With transition-state theory on rev-vdW-DF2//r2SCAN+rVV10 (no better than guessing on published processes), we obtain for the initial uptake of bis(2,4-dimethylpentadienyl)ruthenium with no inhibitor on amorphous Si3N4 (4.3 NH2 and 4.3 NH per nm²) relative to amorphous SiO2 (4.1 OH per nm²) (partial pressure of the precursor: 10 Pa) (remark: this method missed its lab check on sticking probabilities; first steps on ideal surfaces, not a film's selectivity; one patch of a glass that a learned potential made; the slab has a lower form; this approach missed its lab check on selectivity; uptake on SiO2 is rough) a log10[uptake rate on Si3N4 / uptake rate on SiO2] at 150 °C of -3.5, a log10[uptake rate on Si3N4 / uptake rate on SiO2] at 250 °C of -1.9 and a log10[uptake rate on Si3N4 / uptake rate on SiO2] at 350 °C of -1.3.